PtNa<sub>2</sub>S<sub>2</sub>(100) slab (Cmc2<sub>1</sub>, orthorhombic), t<sub>film</sub> = 5.3 Å; HISS (remark: doubtful: the k-mesh, or the interpolation on it, may be too coarse); computed band gap 0.27 eV
TiSi3C4 (Cm); OFR2; computed band gap 1.79 eV
TiNbMoCu (F-43m); hybrid DFT (HSE06); computed band gap 0.00 eV
V2MoMn (Fm-3m), (110) surface, 4.2 Å film; hybrid DFT (HSE06); computed band gap 0.00 eV
GaZnPdRh(110) slab (P4mm, tetragonal), t<sub>film</sub> = 8.6 Å; HSE12; computed band gap 0.00 eV
Al<sub>3</sub>CuCo<sub>2</sub>(101) slab (P4/mmm, tetragonal), t<sub>film</sub> = 8.1 Å; HSE12s; computed band gap 0.00 eV
Rh<sub>2</sub>LaSi<sub>2</sub> (Fmmm, orthorhombic); hybrid DFT (HSE06); computed band gap 0.00 eV
Zn2Si2PAs3 (C2); hybrid DFT (HSE06); computed band gap 1.84 eV
Cr<sub>9</sub>WMo<sub>3</sub> (R3m, rhombohedral); DFT-PBEsol; computed band gap 0.00 eV
AlPd<sub>2</sub>Ti<sub>2</sub>Sb (I-42d, tetragonal); hybrid DFT (HSE06); computed band gap 0.88 eV
AgAuS<sub>4</sub> (P2/c, monoclinic); TASK; computed band gap 0.83 eV
Pd<sub>8</sub>Nb, (100)-oriented slab, around 8 Å thick, {110} surface in the parent cubic setting; DFT (r2SCAN); computed band gap 0.00 eV